First-principles data

BaRh2F12 [P-1], neutral Rh vacancy, 30-atom cell by r²SCAN+rVV10 -> total spin moment ms of the cell 9 μ_B, largest atomic spin magnetic moment 1.164 μ_B
PbCaTe2 [P4/mmm] by B3PW91 -> calculated Eg 1.83 eV
TiFe₂Rh [F4̄3m], (110) surface, d_slab = 6.2 Å by DFT (PBEsol) (remark: doubtful) -> density of electronic states g(E) within roughly 0.2 eV on either side of the Fermi level 0.821 states/eV per atom, DOS spin polarization near EF -46.59 %, largest atomic spin magnetic moment 2.898 μ_B
Cd4Al6O12S [I-43m], neutral Al-on-Cd antisite, 46-atom cell, from the pure elements by DFT (PBEsol) -> E_form -1.58 eV
cadmium polonide [F4̄3m], Cdᵢ⁰ defect, 32-atom simulation cell, Cd-rich chemical potentials by DFT (r2SCAN) -> E_form 1.54 eV
Mn₂VS₄ [C2/m] by vdW-DF-cx (remark: doubtful: it includes the strain energy of another functional's geometry) -> heat of formation -0.82 eV atom⁻¹
Ga3AlAs3Sb [Cm] by hybrid DFT (HSE06) -> strong optical absorption onset E_onset at 10 μm⁻¹ 2.442 eV, optical reflectance for 589 nm light 33.94 %, optical constant n at 589 nm 3.780, extinction coefficient k at 589 nm 0.205, optical constant n at 193 nm 1.512, extinction coefficient k at 193 nm 2.856
ZrCu₄Al₈ [C2/m], Zn_Al defect (12-fold site), site fraction 1/16 by DFT (r2SCAN) -> density of electronic states g(E) within roughly 0.4 eV on either side of the Fermi level 0.286 states/eV per atom